DFT results

A Ru atom (bonded to 4 O, and to N of the surface) of intact adsorbed RuO4 on clean cubic TaN(100) in a distorted geometry (coverage 0.65 per nm²) was studied in r2SCAN+rVV10 (remark: the thin slab distorts; the surface is metastable, as it has a lower form; partly dissociated, with a bond stretched by over 18%; may be in another magnetic state; a bond of the surface opens), where its smallest bond length d(Ru–O) equals 2.06 Å, its maximum Ru–O bond length equals 2.07 Å, its adsorbate–surface Ru–N bond length equals 2.56 Å and its height above the topmost non-hydrogen atom of the adsorbate-free surface equals 1.7 Å.
Within r2SCAN+rVV10, a Ru atom (bonded to 5 O, and to 2 Mo of the surface) of intact adsorbed Ru(acac)3 on Mo(110) (clean surface) (coverage 0.65 per nm²) (remark: partly dissociated, with a bond stretched by over 18%; at best metastable, as a reacted form is lower) is found to have a smallest bond length d(Ru–O) of 1.99 Å, a maximum Ru–O bond length of 2.32 Å, a shortest Ru(adsorbate)–Mo(surface) bond length of 2.64 Å, a longest adsorbate–surface Ru–Mo bond of 2.70 Å and a height above the topmost non-hydrogen atom of the adsorbate-free surface of 2.2 Å.